| Crystal | Case | Functional | Theoretical direct band gap [eV] |
|---|---|---|---|
| boron monoselenide | 2D sheet | HISS | 4.790 |
| Ca2In2S5 | 2D sheet, bilayer, 0° twist, S over deeper-lying S | GW (G0W0@r²SCAN) | 2.332 |